Computed values

compound, symmetry, system, method, remark, result
3C-silicon carbide, -, "iridium at the silicon position, 3C polytype, charge 0, spin 1/2, about Cs symmetry, nucleus: C with 4 Si at 1.88 to 1.89 Å, 4.77 Å from the atom with the most spin, mean of 2 alike, the 4th highest in isotropic coupling's size of 4 such", r2SCAN on HSE06 geometries, probably depends on the cell's size; in a test radical the isotropic part was over 25% off the all-electron value, isotropic ¹³C hyperfine coupling a 11.0 MHz; axial ¹³C hyperfine coupling b (A∥ = a + 2b) 0.60 MHz
the gas-phase protolysis Ir(NH2)F5 + NH3 → Ir(NH2)2F4 + HF, -, -, ωB97X-D3(BJ), -, Ir-N distance (new bond in the first product) 1.94 Å; Ir-N Mayer bond order (new bond in the first product) 1.05; Hirshfeld charge on the Ir in the first product 0.60 e; H-F distance (new bond in the second product) 0.93 Å; H-F Mayer bond order (new bond in the second product) 0.97
SiBrN(CH3)2* dissociation into SiN(CH3)2* and Br* on the Si-terminated C49-TiSi2(021) surface (a < c < b), -, -, harmonic transition-state theory on r2SCAN+rVV10//rev-vdW-DF2, the same calculation in rev-vdW-DF2 missed its lab check on barriers, "log10 of the forward rate constant in s⁻¹ (200 °C) 7.9; log10 of the forward rate constant in s⁻¹ (300 °C) 9.0; log10 of the forward rate constant in s⁻¹ (400 °C) 9.7; log10 of the backward rate constant in s⁻¹ (300 °C, per site at unit coverages) 2.1"
ordinary bond between two Ge atoms near the GeO2/Ge(001) boundary in model 2, -, "0.0 Å into the Ge from interface 1, total charge 0, reaction: Ge-Ge + H2O → Ge-OH + H-Ge", HISS, one path at one site in one model; the bonds that change differ from those named; not checked against measurements, energy of the initial state relative to the neutral site alone and H2O in the gas 0.03 eV; energy of the transition state relative to the neutral site alone and H2O in the gas 2.02 eV; energy of the final state relative to the neutral site alone and H2O in the gas 0.79 eV
"aqueous hydrolytic cleavage of Si-N in SiF2-NH within the SiF2NH(SiH2NH) ring, a model for silicon nitride", -, "associative mechanism, in pure water, 3 extra water molecules treated explicitly", PBE0-D3(BJ)/SMD//B3LYP-D4, this method missed its lab check, "Gibbs energy of the reactant complex relative to the separated reactants (25 °C) 22.1 kJ/mol; Gibbs energy of the first transition state relative to the separated reactants (Si-O forms, 25 °C) 29.0 kJ/mol; Gibbs energy of the first intermediate relative to the separated reactants (adduct, 25 °C) 18.8 kJ/mol; Gibbs energy of the second transition state relative to the separated reactants (3 H transfers, 25 °C) 18.5 kJ/mol; Gibbs energy of the second intermediate relative to the separated reactants (adduct, 25 °C) -70.6 kJ/mol; Gibbs energy of the third transition state relative to the separated reactants (Si-N breaks, 25 °C) -68.6 kJ/mol"
interstitial F at the coincidence interface of Si-terminated CoSi2(111) with Si-terminated 3C-SiC(111), -, "most stable interstitial site that displaces no host atom, one solute atom per 1.10 nm², matched at 9:13 surface cells, rotated by 13.9°, SiC strained by 1.5% and 1.5%", r2SCAN meta-GGA, "not checked against measurements; an idealized interface, with no sites tried inside the SiC", "segregation energy from its most stable form, which pushes one Co off its site into an interstice, in bulk CoSi2 (negative if bound) -1.86 eV"
non-crystalline HfO2 layer over a non-crystalline InGaZnO4 underlayer, -, "O atom (bonded to 2 Ga at 1.86 to 1.91 Å, 1 Zn at 1.93 Å and 1 In at 2.27 Å; 4.5 Å from the defect's centre; 4.8 Å into the amorphous InGaZnO4 from the interface) at an O vacancy with added 2 H (charge +2; 5.1 Å into the amorphous InGaZnO4 from the interface) in a stack", PBEsol ΔSCF on HSE06 geometries, atoms' shifts narrowly missed their lab check; one small model of the interface; includes a wider rearrangement of the stack; the passivant doesn't stay bonded at the defect, core-level O 1s binding-energy shift (relative to the mean line inside the amorphous InGaZnO4 without the defect) 0.46 eV; initial-state part of the O 1s shift (relative to the mean line inside the amorphous InGaZnO4 without the defect) 0.21 eV; final-state (screening) part of the O 1s shift (relative to the mean line inside the amorphous InGaZnO4 without the defect) 0.25 eV
sapphire (alumina), -, "calcium at the aluminum position adjacent to carbon at the aluminum position, charge +1, spin 1/2, about C1 symmetry, nucleus: Ca with 6 O at 2.08 to 2.34 Å, part of the defect, 2.08 Å from the atom with the most spin", r2SCAN on HSE06 geometries, "a lower, rearranged state exists; the isotropic part lacks core polarization", isotropic ⁴³Ca hyperfine coupling a -16.8 MHz; axial ⁴³Ca hyperfine coupling b (A∥ = a + 2b) -4.44 MHz
gaseous Fe(C4H6)(CO), -, name: (butadiene)(carbonyl)iron, G0W0@ωB97X-D3(BJ)//ωB97X-D3(BJ), not checked against measurements; spin-contaminated, "binding energy of occupied level 19 (counted from the highest, with levels of like energy grouped) 15.4 eV; binding energy of occupied level 20 (counted from the highest, with levels of like energy grouped) 16.8 eV; binding energy of occupied level 21 (counted from the highest, with levels of like energy grouped) 17.7 eV; binding energy of occupied level 22 (counted from the highest, with levels of like energy grouped) 18.5 eV; binding energy of occupied level 23 (counted from the highest, with levels of like energy grouped) 20.6 eV; binding energy of occupied level 24 (counted from the highest, with levels of like energy grouped) 23.0 eV"
β-Si3N4(0001) with 6.0 NH2 and 6.0 NH per nm², -, "etch step (*N)2(*NH)Si(CF3) + HCl(g) → (*N)2(*NH)SiCl + CHF3(g) (HCl replacing CF3), 1.50 nm² cell", HSE06-D3(BJ)//r2SCAN+rVV10 with a ωB97M-V cluster correction, r2SCAN+rVV10 missed its lab check on barriers; a higher saddle may lie on the way; a proton is already shared or passed in the adsorbed state, activation barrier (from the adsorbed state) 3.24 eV
adsorbate-free rutile-type TiO2(110), -, "ordered monolayer of the thiol C12H23F3S (R-SH → RS* + H*, R = 12,12,12-trifluorododecyl, H* on a surface anion)", optB88-vdW on rev-vdW-DF2 geometries, "not checked against measurements; sensitive to the slab's thickness; a small difference, which magnifies errors", "reaction energy per added molecule (on going from 2.61 to 3.49 per nm², negative if favourable) -1.7 eV"
"heavily tellurium-doped BAs (F-43m, 1.1×10²¹ dopant atoms/cm³ on 3.12% of the arsenic sites)", -, "periodic dopants in the neutral charge state, lattice vectors of the r2SCAN-relaxed undoped host, spin-orbit effects omitted", TASK on r2SCAN geometries, the same calculation in HSE06 missed its lab check, calculated change in the band gap (undoped host with as many electrons in jellium) -0.020 eV; optical effective mass (undoped host with as many electrons in jellium) 0.347 m_e; unscreened plasma energy (undoped host with as many electrons in jellium) 2.13 eV
interstitial H in amorphous In-Ga-Zn oxide (In:Ga:Zn = 1:2:1), -, 171-atom sample no. 8, HSE06 + transition-state theory with r2SCAN prefactors, "a learned potential made the glass; the activation energy is too high, to judge by measurements", "log10 of the defect's diffusivity in cm²/s (at 100 °C, Fermi level at the conduction band minimum, with trapping at charge -1) -20.7; log10 of the defect's diffusivity in cm²/s (at 200 °C, Fermi level at the conduction band minimum, with trapping at charge -1) -16.5; log10 of the defect's diffusivity in cm²/s (at 300 °C, Fermi level at the conduction band minimum, with trapping at charge -1) -13.9; log10 of the defect's diffusivity in cm²/s (at 400 °C, Fermi level at the conduction band minimum, with trapping at charge -1) -12.0"
product complex (PC) for the abstraction ReF6(g) + SiCl3(g) → ReF5(g) + SiCl3F(g), -, triplet spin state, ωB97X-D3(BJ), -, Re-F distance (bond that the reaction breaks) 3.99 Å; Re-F Mayer bond order (bond that the reaction breaks) 0.00; Si-F distance (bond that the reaction forms) 1.57 Å; Si-F Mayer bond order (bond that the reaction forms) 1.24
low-cristobalite SiO2(101) with 4.9 single silanol groups per square nanometre, -, "reaction O-Ni(iPr-amd)* + H2 → O-NiH* + HiPr-amd (co-reactant's ligand exchange; following O-H* + Ni(iPr-amd)2 → O-Ni(iPr-amd)* + HiPr-amd; the grafted Ni is bonded to one O and one OH of the surface; iPr-amd = N,N'-diisopropylacetamidinato), 1.63 nm² slab cell", rev-vdW-DF2//r2SCAN+rVV10, not checked against measurements; the reference surface isn't in its lowest form; the reference surface relaxed to a lower form, "reaction energy (from the separated reactants to the separated products) 1.72 eV; reaction energy (from the separated reactants to the adsorbed products, before desorption) -0.63 eV; desorption energy of the gaseous product 2.35 eV"
a-In–Ga–Zn–O with cation ratio In:Ga:Zn = 2:1:1, -, "O atom (bonded to 4 In; 2.72 Å from the defect) at interstitial H (charge +1; as a hydroxyl; nearest metals In at 2.5 Å, In at 2.5 Å, Ga at 2.5 Å, Ga at 2.5 Å and In at 2.9 Å)", HSE06 on r2SCAN geometries, such values missed their lab check; a learned potential made the glass, quadrupole coupling C_Q of ¹⁷O 1.45 MHz
"(0001)-oriented AlN with three-quarters of a monolayer of fluorine atoms, referenced to the topmost aluminum layer", -, "Cl atom (bonded to Al) of intact adsorbed AlCl3, adsorbate coverage of 1.00 per nm²", HSE06 ΔSCF on r2SCAN+rVV10 geometries, "its lab check passed, but had no case like this; the slab has an unscreened polarization field; partly dissociated, with a bond stretched by over 18%; the slab's own field lowers the top's lines by roughly 0.55 eV against the substrate's; at best metastable, as a reacted form is lower; a bond of the surface opens", "core-level Cl 2p3/2 binding energy (from the vacuum level of the adsorbate-free surface, calibrated to one measured line) 205.25 eV"
non-polar orthorhombic (Pbcn) ZrO2 with S on 3.12% of the anion sites, -, unstrained Zr32O62S2 supercell, DFT (PBEsol), not checked against measurements, shortest edge of the pseudocubic cell 5.053 Å; middle edge of the pseudocubic cell 5.200 Å; longest edge of the pseudocubic cell 5.626 Å
bimolecular gas-phase exchange Mo(CH2CHCH2)4 + BH3 → MoH(CH2CHCH2)3 + BH2CH2CHCH2, -, -, PW6B95-D3(BJ)//ωB97X-D3(BJ), not checked against measurements, "transition-state enthalpy at 298 K (relative to the separated reactants, singlet path, step 1 of 2) 42.8 kJ/mol"
tetragonal (P42/nmc) ZrO2 with Al on 3.12% of the cation sites and H on 1.56% of the anion sites, -, "stress-free, one quasi-random Zr31AlO63H cell", DFT-LDA, the same calculation in r2SCAN+rVV10 missed its lab check, energy relative to the polar Pca21 phase -1.9 meV per formula unit
"P-doped silica glass (PSG, atomic P/Si = 1/8, Si32P4O74 supercell)", -, "reaction P-O + H2S → P-SH + H-O of one molecule with one P-O bond, at one 1.55 Å bond picked as typical, with the attacked P bonded to 4 O, and the leaving O to 1 P and 1 Si at an angle of 152° to the bond, before the molecule comes", r2SCAN+rVV10, the glass is a bond-switching model, Bader charge of the attacked P 3.78 e; Bader charge of the leaving O -1.61 e
"initially bare rutile SnO2(110), after replacing 1.6 O per nm² by S", -, "reaction O(surface) + 1/2 S2(g) → S(surface) + 1/2 O2(g), lateral cell area of 1.29 nm²", HSE06//r2SCAN+rVV10, not checked against measurements; sensitive to the slab's thickness, mean reaction energy (from zero up to this coverage) 0.95 eV
hexagonal titanium silicon carbide, P6_3/mmc, interstitial germanium (Ge(i)) diffusion, optB86b-vdW on r2SCAN geometries, not checked against measurements, migration barrier (within the (001) plane) 0.59 eV; upper bound on the migration barrier (in all three dimensions) 9.28 eV; solution energy at the highest saddle (against bulk Ge) 1.69 eV
gas-phase oxidative addition Ir(Me-amd)(CO) + H2 → IrH2(Me-amd)(CO), -, "Me-amd: N,N'-dimethylacetamidinate", r2SCAN-D4//ωB97X-D3(BJ), the same calculation in ωB97M-V missed its lab check on activation energies; a lower saddle may exist, "transition-state enthalpy at 298 K (relative to the separated reactants, singlet path, step 2 of 2) -119.1 kJ/mol"
surface reaction Al(CH3)ClI* → AlClI* + CH3* on θ-phase CuAl2(101) (Al/Cu termination), -, -, harmonic transition-state theory on RPBE//rev-vdW-DF2, -, "log10 of the forward rate constant in s⁻¹ (200 °C) 6.1; log10 of the forward rate constant in s⁻¹ (300 °C) 7.1; log10 of the forward rate constant in s⁻¹ (400 °C) 7.9; log10 of the backward rate constant in s⁻¹ (300 °C, per site at unit coverages) 8.2; log10 of the reaction probability per collision from the gas (300 °C) -4.7"
clean Al-adatom AlN(000-1)-(2×2) surface, -, "neutral Sb atom on N's site, 1.00 nm² slab cell", r2SCAN+rVV10, includes a rearrangement of the surface, mean length of the Sb atom's bonds to the host (in the top atomic layer (a site that bears an adatom)) 2.74 Å; mean length of the Sb atom's bonds to the host (in the top atomic layer (a threefold site)) 2.75 Å; mean length of the Sb atom's bonds to the host (in the third atomic layer) 2.45 Å
clean In-adatom InN(0001)-(2×2) surface, -, "reaction CH4(g) → CH3* + H* (dissociative adsorption; CH3 goes to the In rest atom and H to the In adatom) at an adatom and the nearest rest atom (bare In and bare In), 1.30 nm² slab cell", HSE06-D3(BJ)//r2SCAN+rVV10, not checked against measurements; its electronic state is in doubt; the path was followed in a higher electronic state, reaction energy (from the separated reactants to the product) -0.42 eV
GaAs(110) fully covered with Ga–OH and As–H groups (one adsorbate per top-layer Ga or As), -, "band of the Ga-O stretch of OH bonded to Ga (3 modes per cell) at the reacting site after the step O-H* + SiMe3(NMe2) → O-SiMe3* + HNMe2, lateral cell size 1.4 nm²", DFT (PBEsol), the product may have lower forms, harmonic wavenumber (intensity-weighted mean) 608 cm-1
reaction HBr* → Br* + H* on Sc/Si-terminated ScSi(010) (axes c < a < b), -, -, harmonic transition-state theory on r2SCAN+rVV10//rev-vdW-DF2, the same calculation in rev-vdW-DF2 missed its lab check on barriers; the saddle is mainly another motion than the bond's breaking, "log10 of the forward rate constant in s⁻¹ (200 °C) 12.3; log10 of the forward rate constant in s⁻¹ (300 °C) 12.3; log10 of the forward rate constant in s⁻¹ (400 °C) 12.3; log10 of the backward rate constant in s⁻¹ (300 °C, per site at unit coverages) -11.9; log10 of the reaction probability per collision from the gas (300 °C) 0.0"
cubic gallium phosphide, -, "tellurium at the phosphorus position adjacent to oxygen at the phosphorus position, charge +1, spin 1/2, about C1 symmetry, nucleus: P with 4 Ga at 2.34 to 2.36 Å, 2.36 Å from the atom with the most spin", HSE06 hybrid DFT, this charge is never the stable one; the isotropic part lacks core polarization, principal ³¹P hyperfine value (smallest in size) 61.6 MHz; principal ³¹P hyperfine value (middle in size) 65.1 MHz; principal ³¹P hyperfine value (largest in size) 103 MHz
A-lanthanum oxide, -, "oxygen vacancy adjacent to yttrium at the lanthanum position, charge -1, spin 1/2, on the O site with 6 La at a mean 2.73 Å, about C1 symmetry, nucleus: Y with 6 O at 2.22 to 3.05 Å, part of the defect, 5.19 Å from the atom with the most spin", PBEsol on HSE06 geometries, this charge is never the stable one; the defect's images may have set the spin's place, net spin on the atom (in its Voronoi cell) 0.070 electrons
"hydroxylated monoclinic HfO2(-111), with 2.3 terminal OH and 2.3 bridging OH per nm²", -, "reaction O-H* + Si3H8 → O-SiH2(SiH3)* + SiH4 (first ligand exchange), periodic cell with a 1.31 nm² cross section", HSE06-D3(BJ)//r2SCAN+rVV10, not checked against measurements, "adsorption energy before reaction (negative if bound) -1.05 eV; reaction energy (from the separated reactants to the separated products) -1.40 eV; reaction energy (from the separated reactants to the adsorbed products, before desorption) -1.95 eV; desorption energy of the gaseous product 0.55 eV"